First-principles data

* orthorhombic TiVGe(1 0 0) (Pnma), 9.9 Å film: PBEsol (remark: doubtful: the cells may be in different spin or electronic states, so their differences needn't come from the stated change) E<sub>vac</sub> − E<sub>F</sub> 3.3 eV
* tetragonal Fe<sub>8</sub>Sn(0 0 1) (I4/mmm), 5.3 Å film: r2SCAN E<sub>vac</sub> − E<sub>F</sub> 4.6 eV
* cubic BaPdGe(1 1 0) (P2<sub>1</sub>3), 14.3 Å film: r2SCAN E<sub>vac</sub> − E<sub>F</sub> 2.3 eV
* orthorhombic La<sub>3</sub>PSe<sub>2</sub>(0 0 1) (Immm), 6.4 Å film: PBEsol (remark: doubtful) E<sub>vac</sub> − E<sub>F</sub> 2.7 eV
* YHf4Ru5 (P4/mmm), (101) surface, 12.7 Å film: N12 E<sub>vac</sub> − E<sub>F</sub> 3.3 eV
* ScBi2SbSe6, P substituting for Se (site 2 of 6) in a sheet, 1 in 24: HSE06 (remark: doubtful) E<sub>vac</sub> − E<sub>F</sub> 6.1 eV
* rhombohedral YNi<sub>4</sub>Ga<sub>2</sub>Al(11-20) (R-3m), 6.0 Å film: PBEsol E<sub>vac</sub> − E<sub>F</sub> 4.5 eV
* Rh3Co4 (R-3m), (11-20) surface, 6.5 Å film: r2SCAN E<sub>vac</sub> − E<sub>F</sub> 4.4 eV
* rhombohedral Cr<sub>2</sub>GaC(11-20) (R-3m), 4.3 Å film: HSE06 (remark: doubtful) E<sub>vac</sub> − E<sub>F</sub> 4.3 eV
* tetragonal Al(1 1 0) (I4/mmm), 16.0 Å film: r2SCAN E<sub>vac</sub> − E<sub>F</sub> 4.4 eV; vs measured: Al (fcc, Fm-3m): work function 4.28 eV ((110) face)
* triclinic SnHgS<sub>2</sub>(1 0 0) (P-1), 11.2 Å film: HSE06 (remark: doubtful) E<sub>vac</sub> − E<sub>F</sub> 5.2 eV
* trigonal Sc<sub>3</sub>HfC<sub>2</sub>Sb<sub>2</sub>(11-20) (P3m1), 5.1 Å film: HSE06 E<sub>vac</sub> − E<sub>F</sub> 3.7 eV